Relaxed structures from a DFT study of C on O's site next to La on Hf's site in HfZrO4 (Pc)

They can include metastable forms and reference structures, such as a clean host or a free molecule. Learned potentials proposed many of the starting structures, and made any amorphous part.

A periodic cell (CHf23LaO95Zr24, charge -3), relaxed in DD-r2SCAN (20.5% exact exchange):
144
Lattice="-5.2573 -10.0683 5.0593 -5.2122 5.0342 -10.1186 5.2723 -5.0342 -10.1186" pbc="T T T"
Zr -0.103 -1.17 -17.703
O -1.359 0.125 -16.469
O -1.347 -4.83 -16.42
O -3.27 -2.901 -15.858
O -0.668 -2.193 -15.883
Hf -2.398 -6.202 -15.175
Hf 0.204 -3.871 -15.175
Hf -2.414 -1.183 -15.19
O -3.79 -5.22 -13.93
O -1.172 -4.84 -13.909
O -3.821 -0.222 -13.924
O -1.173 0.163 -13.939
O -4.482 -7.912 -13.388
O -4.535 -2.889 -13.369
O 0.711 -2.888 -13.35
O -1.899 -2.166 -13.36
O -1.882 -7.177 -13.341
Zr -5.356 -6.204 -12.672
Zr 2.492 -3.851 -12.661
Zr -2.732 -8.884 -12.641
Zr -0.117 -6.205 -12.643
Zr -2.755 -3.858 -12.634
Zr -0.13 -1.178 -12.648
Zr -2.766 1.131 -12.613
O -3.975 -10.267 -11.37
O -1.352 -9.864 -11.36
O -3.936 -5.283 -11.377
O 1.275 -5.222 -11.39
O -1.345 -4.833 -11.377
O 3.886 -4.842 -11.394
O -4.012 -0.199 -11.362
O -1.369 0.17 -11.366
O -5.825 -7.35 -11.01
O -3.27 -2.837 -10.871
O -3.226 -7.932 -10.804
O -0.646 -7.183 -10.805
O 1.944 -2.858 -10.845
O -0.668 -2.169 -10.82
O -5.919 -2.141 -10.775
O -3.31 2.147 -10.776
Hf -2.42 -11.226 -10.123
Hf -5.015 -8.901 -10.114
Hf 0.204 -8.894 -10.121
Hf -2.417 -6.197 -10.119
Hf 2.842 -6.203 -10.133
Hf -5.084 -3.924 -10.078
Hf 0.209 -3.86 -10.131
Hf -2.433 -1.187 -10.11
Hf -5.045 1.17 -10.103
O -1.19 -9.867 -8.871
O -3.709 -5.175 -8.852
O 1.446 -5.231 -8.891
O 4.087 -4.866 -8.888
O -1.151 -4.836 -8.86
O -3.792 -0.163 -8.858
O -3.805 -10.291 -8.85
O -6.418 0.229 -8.845
O -1.181 0.21 -8.849
C -6.413 -4.769 -8.74
O -4.485 -7.893 -8.37
O -1.918 -12.218 -8.31
O 0.716 -7.912 -8.293
O -1.898 -7.193 -8.301
O 3.327 -7.188 -8.309
O 0.717 -2.864 -8.347
O -4.437 -2.773 -8.311
O -1.884 -2.149 -8.315
O -4.546 2.157 -8.281
O -7.179 -2.035 -8.215
O -7.048 -7.344 -8.031
Zr -0.134 -11.226 -7.599
Zr -2.786 -8.873 -7.608
Zr 2.499 -8.89 -7.583
Zr -0.141 -6.226 -7.608
Zr -5.406 -6.136 -7.558
Zr -7.934 -3.875 -7.591
Zr 2.494 -3.887 -7.631
Zr -2.753 -3.837 -7.585
Zr -5.377 -1.175 -7.587
Zr -0.141 -1.171 -7.604
Zr -2.764 1.181 -7.573
O 1.243 -10.264 -6.328
O -4.007 -10.249 -6.331
O -1.388 -9.87 -6.346
O 1.231 -5.385 -6.336
O -9.228 -5.252 -6.275
O -3.965 -5.182 -6.29
O -1.367 -4.848 -6.314
O -4.012 -0.178 -6.311
O -1.431 0.177 -6.314
O -6.625 -4.829 -6.165
O 1.853 -3.124 -5.893
O -0.694 -12.251 -5.791
O -3.323 -7.882 -5.782
O -0.717 -7.225 -5.762
O -0.676 -2.177 -5.765
O -8.55 -2.843 -5.69
O -3.313 -2.845 -5.745
O -5.917 -2.163 -5.738
O -3.325 2.176 -5.734
O -5.921 -7.182 -5.588
Hf 0.228 -13.922 -5.061
Hf -2.429 -11.231 -5.086
Hf 0.18 -8.904 -5.075
Hf -2.442 -6.203 -5.061
Hf 0.179 -3.929 -5.084
Hf -2.439 -1.167 -5.058
Hf -5.055 -8.886 -5.046
Hf -7.675 -6.221 -5.027
Hf -5.06 -3.869 -5.036
O -1.208 -9.899 -3.871
O -3.811 -10.263 -3.818
O -9.056 -5.231 -3.77
O -3.815 -5.219 -3.787
O -1.21 -4.858 -3.775
O -3.844 -0.205 -3.802
O -1.278 0.224 -3.809
O -6.431 -4.829 -3.732
O -1.927 -12.243 -3.288
O -4.54 -7.893 -3.253
O 0.751 -2.824 -3.327
O -7.197 -7.169 -3.166
O -1.933 -7.195 -3.246
O -4.539 -2.876 -3.216
O -1.915 -2.159 -3.241
Zr -2.769 -8.896 -2.524
Zr -5.388 -6.211 -2.525
Zr -0.169 -6.248 -2.495
Zr -2.766 -3.862 -2.517
Zr -0.159 -1.146 -2.537
O -1.278 -9.785 -1.397
O -4.149 -10.11 -1.339
O -4.02 -5.214 -1.256
O -1.409 -4.841 -1.241
O -3.336 -7.863 -0.716
O -5.972 -7.188 -0.71
O -3.324 -2.852 -0.703
O -0.707 -2.185 -0.71
Hf -5.103 -8.856 0.022
Hf -2.445 -6.219 0.039
La -2.533 -11.298 0.058
O -3.831 -5.171 1.248
O -4.047 -10.143 1.361
O -4.537 -7.794 1.759

A periodic cell (CHf23LaO95Zr24, charge +1), relaxed in r2SCAN:
144
Lattice="-5.2808 -10.1022 5.078 -5.2348 5.0511 -10.1561 5.2962 -5.0511 -10.1561" pbc="T T T"
Zr -0.113 -1.203 -17.78
O -1.367 -4.873 -16.478
O -1.354 0.169 -16.506
O -0.67 -2.188 -15.933
Hf -2.438 -6.207 -15.194
Hf 0.209 -3.871 -15.212
Hf -2.418 -1.178 -15.231
O -3.821 -5.234 -13.952
O -1.19 -4.847 -13.954
O -3.796 -0.162 -13.974
O -1.211 0.277 -13.966
O -4.56 -7.944 -13.393
O -1.911 -7.206 -13.395
O -4.528 -2.868 -13.433
O 0.707 -2.899 -13.387
O -1.894 -2.14 -13.417
Zr -2.76 -8.912 -12.718
Zr -0.137 -6.185 -12.666
Zr -2.778 -3.855 -12.651
Zr 2.503 -3.839 -12.686
Zr -0.126 -1.168 -12.709
Zr -2.783 1.18 -12.675
Zr -5.389 -6.246 -12.634
O -3.99 -10.321 -11.455
O -1.351 -9.899 -11.498
O -3.984 -0.124 -11.457
O -3.927 -5.346 -11.414
O 1.264 -5.234 -11.405
O -1.35 -4.832 -11.39
O 3.887 -4.849 -11.413
O -1.354 0.221 -11.419
O -6.02 -2.04 -10.98
O -3.308 -7.956 -10.862
O -0.683 -7.231 -10.859
O -3.283 -2.787 -10.924
O -0.641 -2.147 -10.851
O -3.33 2.191 -10.862
O -5.999 -7.254 -10.795
O 1.961 -2.866 -10.844
Hf -2.427 -11.285 -10.212
Hf -5.058 -8.96 -10.21
Hf 0.211 -8.922 -10.178
Hf 2.837 -6.226 -10.164
Hf -2.414 -1.166 -10.176
Hf -2.419 -6.233 -10.145
Hf 0.205 -3.87 -10.149
Hf -5.092 1.166 -10.148
La -5.217 -3.897 -9.923
O -3.842 -10.369 -8.933
O -1.197 -9.918 -8.94
O 1.461 -5.261 -8.893
O -1.133 -4.881 -8.868
O 4.076 -4.876 -8.892
O -3.837 -0.216 -8.905
O -6.483 0.16 -8.884
O -1.194 0.209 -8.883
O -3.658 -5.322 -8.707
O -7.071 -2.333 -8.468
O -4.51 -8.067 -8.397
O -1.898 -2.17 -8.375
O -1.941 -12.241 -8.347
O 0.717 -7.965 -8.345
O -1.888 -7.279 -8.333
O 3.344 -7.231 -8.339
O 0.725 -2.896 -8.324
O -4.57 2.136 -8.327
O -7.155 -6.878 -8.182
C -6.667 -5.471 -8.157
O -4.456 -2.869 -7.957
Zr -2.738 -9.002 -7.674
Zr -0.16 -11.243 -7.62
Zr 2.486 -8.924 -7.613
Zr -0.124 -6.268 -7.616
Zr 2.504 -3.907 -7.645
Zr -8.232 -3.8 -7.645
Zr -5.412 -1.158 -7.563
Zr -0.153 -1.205 -7.632
Zr -2.784 1.183 -7.625
Zr -2.676 -3.849 -7.538
Zr -4.963 -6.489 -7.318
O -6.681 -5.031 -6.727
O -3.989 -10.285 -6.347
O 1.241 -10.3 -6.325
O -1.386 -9.904 -6.328
O 1.253 -5.257 -6.338
O -9.314 -5.225 -6.34
O -1.335 -4.883 -6.304
O -4.019 -0.193 -6.321
O -1.401 0.198 -6.349
O -3.926 -5.157 -6.184
O -3.43 -7.794 -5.941
O -0.699 -12.289 -5.801
O 1.924 -7.913 -5.792
O -0.714 -7.258 -5.771
O -8.606 -2.867 -5.768
O 1.925 -2.902 -5.803
O -0.689 -2.189 -5.801
O -3.34 2.17 -5.777
O -5.998 -2.192 -5.748
O -5.973 -7.262 -5.644
O -3.221 -2.858 -5.615
Hf 0.158 -13.976 -5.06
Hf -2.424 -11.295 -5.062
Hf 0.195 -8.938 -5.058
Hf -7.754 -6.241 -5.09
Hf 0.187 -3.897 -5.086
Hf -5.065 -8.988 -5.049
Hf -2.402 -6.223 -5.039
Hf -4.976 -3.751 -5.007
Hf -2.427 -1.117 -5.046
O -6.476 -4.844 -4.002
O -3.828 -10.295 -3.819
O -1.194 -9.917 -3.777
O -9.113 -5.249 -3.832
O -1.192 -4.842 -3.796
O -3.85 -0.189 -3.797
O -1.235 0.236 -3.811
O -3.82 -5.24 -3.748
O -1.928 -12.299 -3.266
O -4.562 -7.943 -3.258
O -1.938 -7.24 -3.29
O 0.773 -2.828 -3.3
O -7.247 -7.179 -3.244
O -4.575 -2.87 -3.203
O -1.917 -2.134 -3.218
Zr -5.423 -6.212 -2.602
Zr -2.795 -8.921 -2.526
Zr -0.15 -6.234 -2.544
Zr -2.771 -3.852 -2.52
Zr -0.182 -1.163 -2.538
O -4.097 -10.3 -1.279
O -4.037 -5.252 -1.252
O -1.406 -4.766 -1.251
O -1.561 -10.042 -1.241
O -5.995 -7.224 -0.765
O -3.357 -7.937 -0.697
O -3.351 -2.863 -0.694
O -0.697 -2.167 -0.686
Hf -5.145 -8.915 -0.054
Hf -2.618 -11.322 -0.046
Hf -2.472 -6.198 -0.037
O -3.969 -10.277 1.218
O -3.855 -5.265 1.285
O -4.649 -7.887 1.771

A periodic cell (CHf23LaO95Zr24, charge -1), relaxed in r2SCAN:
144
Lattice="-5.2808 -10.1022 5.078 -5.2348 5.0511 -10.1561 5.2962 -5.0511 -10.1561" pbc="T T T"
Zr -0.104 -1.193 -17.781
O -1.371 -4.862 -16.488
O -1.364 0.13 -16.515
O -0.667 -2.198 -15.935
Hf -2.433 -6.221 -15.205
Hf 0.209 -3.876 -15.22
Hf -2.424 -1.178 -15.234
O -3.823 -5.221 -13.977
O -1.188 -4.84 -13.955
O -3.786 -0.15 -13.977
O -1.2 0.264 -13.978
O -4.537 -2.858 -13.453
O -4.531 -7.941 -13.422
O -1.925 -7.196 -13.379
O 0.72 -2.886 -13.405
O -1.893 -2.147 -13.423
Zr -2.746 -8.916 -12.675
Zr -5.389 -6.242 -12.7
Zr -0.138 -6.205 -12.678
Zr -2.784 -3.858 -12.666
Zr 2.501 -3.86 -12.694
Zr -0.133 -1.162 -12.718
Zr -2.773 1.258 -12.687
O -3.985 -0.103 -11.464
O -4.005 -10.306 -11.433
O -1.369 -9.907 -11.398
O -3.928 -5.363 -11.442
O 1.265 -5.235 -11.412
O -1.352 -4.821 -11.394
O 3.903 -4.842 -11.422
O -1.364 0.222 -11.44
O -6.024 -7.34 -10.974
O -6.006 -2.007 -10.986
O 1.957 -2.866 -10.868
O -3.285 -2.781 -10.948
O -0.644 -2.142 -10.855
O -3.317 2.213 -10.852
O -3.306 -7.949 -10.825
O -0.688 -7.225 -10.85
Hf -2.429 -11.285 -10.166
Hf -5.071 -8.932 -10.198
Hf 0.201 -8.916 -10.157
Hf 2.85 -6.218 -10.165
Hf 0.209 -3.863 -10.155
Hf -2.428 -1.155 -10.198
Hf -5.077 1.183 -10.16
Hf -2.429 -6.209 -10.146
La -5.255 -3.912 -9.957
O -3.831 -10.335 -8.912
O -1.177 -9.927 -8.901
O 1.476 -5.242 -8.896
O -1.13 -4.871 -8.877
O 4.101 -4.867 -8.899
O -3.838 -0.218 -8.911
O -6.475 0.163 -8.89
O -1.2 0.212 -8.901
C -6.639 -5.531 -8.703
O -3.663 -5.281 -8.727
O -7.063 -2.347 -8.464
O -4.563 -8 -8.369
O -1.913 -2.164 -8.384
O -1.92 -12.262 -8.331
O 0.72 -7.955 -8.34
O -1.894 -7.261 -8.338
O 3.349 -7.226 -8.345
O 0.719 -2.889 -8.327
O -4.568 2.136 -8.323
O -7.202 -6.894 -8.231
O -4.472 -2.87 -7.958
Zr -2.756 -8.956 -7.656
Zr -0.167 -1.192 -7.651
Zr -0.119 -11.298 -7.63
Zr 2.495 -8.923 -7.621
Zr -0.126 -6.253 -7.626
Zr -8.049 -3.97 -7.623
Zr 2.519 -3.888 -7.631
Zr -5.416 -1.166 -7.563
Zr -2.779 1.177 -7.625
Zr -2.698 -3.838 -7.53
Zr -5.158 -6.337 -7.412
O -4.004 -10.291 -6.362
O -1.386 -9.912 -6.359
O -1.402 0.19 -6.35
O 1.244 -10.298 -6.341
O 1.242 -5.291 -6.345
O -9.275 -5.243 -6.345
O -1.342 -4.881 -6.316
O -4.015 -0.189 -6.329
O -3.943 -5.185 -6.215
O -6.61 -4.816 -6.219
O -3.391 -7.854 -5.869
O -0.686 -12.289 -5.798
O 1.934 -7.918 -5.799
O -0.717 -7.253 -5.791
O 1.921 -2.974 -5.793
O -8.583 -2.86 -5.77
O -0.701 -2.198 -5.812
O -3.334 2.175 -5.774
O -5.984 -7.269 -5.683
O -5.955 -2.125 -5.701
O -3.264 -2.884 -5.604
Hf 0.208 -13.969 -5.079
Hf -2.43 -11.282 -5.103
Hf -5.07 -8.967 -5.082
Hf 0.189 -8.932 -5.092
Hf -7.688 -6.197 -5.053
Hf -2.43 -6.222 -5.061
Hf 0.19 -3.906 -5.095
Hf -2.441 -1.147 -5.058
Hf -5.079 -3.835 -5.037
O -3.839 -10.303 -3.846
O -1.203 -9.911 -3.849
O -3.838 -5.253 -3.76
O -9.093 -5.24 -3.814
O -6.456 -4.848 -3.753
O -1.207 -4.841 -3.809
O -3.854 -0.195 -3.805
O -1.243 0.23 -3.819
O -1.944 -12.293 -3.314
O -4.581 -7.943 -3.275
O -1.939 -7.223 -3.298
O 0.72 -2.858 -3.274
O -7.225 -7.198 -3.209
O -4.599 -2.88 -3.186
O -1.928 -2.126 -3.217
Zr -2.806 -8.908 -2.584
Zr -0.148 -6.21 -2.555
Zr -5.412 -6.23 -2.528
Zr -2.799 -3.844 -2.542
Zr -0.171 -1.155 -2.549
O -1.536 -10.027 -1.378
O -4.102 -10.274 -1.315
O -1.414 -4.744 -1.261
O -4.033 -5.235 -1.239
O -3.342 -7.927 -0.73
O -5.979 -7.227 -0.697
O -3.353 -2.85 -0.688
O -0.69 -2.15 -0.68
Hf -2.59 -11.291 -0.161
Hf -5.108 -8.924 -0.014
Hf -2.458 -6.199 -0.034
O -3.976 -10.328 1.203
O -3.842 -5.262 1.282
O -4.56 -7.942 1.804

A periodic cell (CHf23LaO95Zr24, charge -3), relaxed in r2SCAN:
144
Lattice="-5.2808 -10.1022 5.078 -5.2348 5.0511 -10.1561 5.2962 -5.0511 -10.1561" pbc="T T T"
Zr -0.102 -1.173 -17.771
O -1.354 -4.845 -16.477
O -1.369 0.125 -16.528
O -3.284 -2.909 -15.914
O -0.671 -2.203 -15.939
Hf -2.406 -6.222 -15.232
Hf 0.208 -3.883 -15.234
Hf -2.423 -1.187 -15.249
O -3.802 -5.24 -13.98
O -1.171 -4.853 -13.959
O -3.835 -0.225 -13.977
O -1.175 0.168 -13.991
O -4.505 -7.941 -13.438
O -1.893 -7.198 -13.39
O -4.559 -2.902 -13.418
O 0.711 -2.899 -13.4
O -1.912 -2.17 -13.409
Zr -2.742 -8.913 -12.69
Zr -5.377 -6.224 -12.723
Zr -0.116 -6.226 -12.693
Zr -2.765 -3.87 -12.683
Zr 2.505 -3.864 -12.711
Zr -0.128 -1.181 -12.698
Zr -2.779 1.133 -12.662
O -3.995 -10.302 -11.409
O -1.359 -9.896 -11.399
O -3.956 -5.303 -11.415
O 1.279 -5.24 -11.429
O 3.901 -4.858 -11.434
O -1.353 -4.849 -11.416
O -4.032 -0.2 -11.402
O -1.376 0.172 -11.404
O -5.85 -7.376 -11.05
O 1.954 -2.865 -10.882
O -3.284 -2.845 -10.907
O -0.67 -2.178 -10.859
O -3.24 -7.955 -10.842
O -0.649 -7.21 -10.842
O -5.943 -2.151 -10.812
O -3.324 2.156 -10.813
Hf -2.429 -11.264 -10.164
Hf -5.036 -8.931 -10.154
Hf 0.207 -8.924 -10.162
Hf -2.426 -6.218 -10.159
Hf 2.857 -6.224 -10.174
Hf 0.212 -3.873 -10.173
Hf -2.44 -1.19 -10.151
Hf -5.105 -3.939 -10.12
Hf -5.065 1.175 -10.142
O -3.817 -10.329 -8.882
O -1.191 -9.897 -8.904
O 1.456 -5.252 -8.924
O -3.724 -5.197 -8.884
O 4.11 -4.879 -8.921
O -1.153 -4.848 -8.893
O -3.804 -0.168 -8.891
O -6.442 0.233 -8.877
O -1.181 0.213 -8.88
C -6.44 -4.785 -8.778
O -4.51 -7.923 -8.402
O 0.716 -2.876 -8.38
O -1.93 -12.257 -8.342
O 0.716 -7.941 -8.324
O -1.911 -7.213 -8.331
O 3.338 -7.21 -8.34
O -4.466 -2.791 -8.336
O -1.898 -2.152 -8.347
O -4.569 2.161 -8.311
O -7.211 -2.042 -8.248
O -7.082 -7.364 -8.056
Zr 2.506 -3.899 -7.664
Zr -0.133 -11.262 -7.629
Zr -2.798 -8.903 -7.639
Zr 2.511 -8.919 -7.613
Zr -5.427 -6.159 -7.586
Zr -0.141 -6.247 -7.64
Zr -7.97 -3.888 -7.622
Zr -2.764 -3.85 -7.615
Zr -5.4 -1.179 -7.618
Zr -0.14 -1.176 -7.634
Zr -2.775 1.185 -7.604
O -4.027 -10.284 -6.351
O -1.397 -9.902 -6.366
O 1.233 -5.405 -6.356
O 1.246 -10.3 -6.348
O -9.27 -5.27 -6.295
O -3.985 -5.2 -6.31
O -1.375 -4.863 -6.334
O -4.032 -0.179 -6.331
O -1.439 0.179 -6.334
O -6.654 -4.844 -6.189
O 1.859 -3.13 -5.918
O -0.697 -12.295 -5.81
O -3.339 -7.905 -5.801
O -0.72 -7.252 -5.78
O -3.327 -2.851 -5.764
O -5.944 -2.173 -5.755
O -0.679 -2.187 -5.784
O -3.34 2.186 -5.754
O -8.587 -2.85 -5.708
O -5.947 -7.209 -5.606
Hf 0.232 -13.968 -5.083
Hf -2.438 -11.268 -5.109
Hf -5.075 -8.916 -5.065
Hf 0.182 -8.934 -5.096
Hf -2.45 -6.224 -5.082
Hf -5.08 -3.881 -5.058
Hf 0.18 -3.943 -5.106
Hf -2.448 -1.171 -5.078
Hf -7.707 -6.243 -5.048
O -1.209 -9.931 -3.886
O -3.822 -10.301 -3.831
O -9.09 -5.251 -3.783
O -3.828 -5.239 -3.802
O -1.211 -4.871 -3.788
O -3.855 -0.208 -3.815
O -1.277 0.227 -3.823
O -6.455 -4.842 -3.747
O -1.938 -12.281 -3.301
O -4.563 -7.922 -3.265
O -1.946 -7.218 -3.258
O 0.751 -2.835 -3.342
O -1.926 -2.164 -3.253
O -7.232 -7.191 -3.178
O -4.563 -2.887 -3.229
Zr -2.78 -8.928 -2.536
Zr -0.17 -6.269 -2.507
Zr -5.411 -6.232 -2.537
Zr -2.777 -3.875 -2.528
Zr -0.159 -1.15 -2.549
O -1.283 -9.814 -1.398
O -4.169 -10.144 -1.341
O -4.041 -5.233 -1.258
O -1.418 -4.857 -1.242
O -3.349 -7.889 -0.714
O -5.998 -7.215 -0.711
O -3.339 -2.858 -0.703
O -0.71 -2.196 -0.71
Hf -5.124 -8.886 0.019
Hf -2.454 -6.241 0.036
La -2.542 -11.337 0.057
O -3.844 -5.19 1.252
O -4.06 -10.179 1.366
O -4.56 -7.822 1.764
